First-principles data

formula; symmetry; system; functional; remark; highest phonon wavenumber at q = 0 (without LO–TO splitting) [cm-1]
Ba2Fe2O7; Fd-3m; -; PET-OMat-S (machine-learned potential); without LO-TO splitting; 393
Ga4Al3N4As3; Imm2; -; GGA-PBEsol; without LO-TO splitting; 608
Nb2GaSn3; Fdd2; -; PET-MAD-S 1.6 (machine-learned potential); without LO-TO splitting; 254
CH3N3O2Se; P-1; under 2 GPa pressure; rVV10; without LO-TO splitting; 3112